First-principles data

At the r2SCAN level, the Mg–Ti complex (Mg$_\text{Si}$–Ti$_\text{Si}$) in 4H-SiC (P6$_3$mc) (ground-state configuration in each charge state) (remark: the spin is unsure; not checked against measurements) shows a defect relaxation volume for q = 0 of 12.8 Å^3, a rate of change of formation energy with (001) in-plane biaxial tensile strain at charge 0 of -350 meV/%, a strain derivative of the defect formation energy for uniaxial stress along [100] (tensile strain positive), charge state 0, minimum over defect orientations of -164 meV/% and a strain derivative of the defect formation energy for uniaxial stress along [100] (tensile strain positive), charge state 0, maximum over defect orientations of -124 meV/%.